Crystal	Symmetry	Case	Functional	Remark	Equilibrium activation energy of diffusion by Ta vacancies, from its most stable site (Ta-rich) [eV]	Equilibrium activation energy of diffusion by Ta vacancies, from its most stable site (C-rich) [eV]
tantalum hemicarbide (Ta$_{2}$C)	P$\bar{3}$m1, no. 164	titanium impurity atoms dissolved, rich limits set by the pure elements or spontaneous vacancies, ignoring other compounds	RPBE on r2SCAN geometries	the same calculation in r2SCAN missed its lab check	8.29	7.30